Computed values

## 4H-SiC (P63mc, No. 186), N_C-P_C complex, 4H polytype, charge +1, spin 1/2, on the hexagonal site of C and the hexagonal site of C, about C1 symmetry, nucleus: Si with 2 C at 1.85 Å, 1 N at 1.88 Å and 1 P at 2.20 Å, with the most spin
r2SCAN on HSE06 geometries results
remark: sensitive to the k-mesh; the isotropic part lacks core polarization
isotropic ²⁹Si hyperfine coupling a: -98.9 MHz
axial ²⁹Si hyperfine coupling b (A∥ = a + 2b): -25.0 MHz

## CH3NHC adsorbed on the Co(0001) surface
r2SCAN+rVV10//rev-vdW-DF2 results
remark: the same calculation in rev-vdW-DF2 missed its lab check
formation energy (against CH4(g), NH3(g) and H2(g)): 2.26 eV

## wurtzite GaN, (0001) film at -3% biaxial strain, single domain
r2SCAN+rVV10 results
remark: not checked against measurements
piezoelectric constant e33: 0.49 C/m²
piezoelectric constant e31: -0.73 C/m²
piezoelectric constant e15: -0.48 C/m²
piezoelectric constant e31,f of a clamped film: -0.85 C/m²

## InGaZnO4 (amorphous, 6.9 surface OH per nm²), surface O atom (bonded to Ga, and to Si of the adsorbate; 0.4 Å above the adsorbate-free surface's top heavy atom) beside the adsorbed product of the step O-H* + SiMe3(NMe2) → O-SiMe3* + HNMe2, 0.86 nm⁻² coverage
HSE06 ΔSCF on r2SCAN+rVV10 geometries results
remark: its lab check passed, but had no case like this; one small patch, and a learned potential made the glass; the surface is metastable, as it has a lower form; the product may have lower forms
core-level O 1s binding energy (from the vacuum level of the adsorbate-free surface, calibrated to one measured line): 535.49 eV
core-level O 1s binding-energy shift (relative to the substrate's own line): 0.96 eV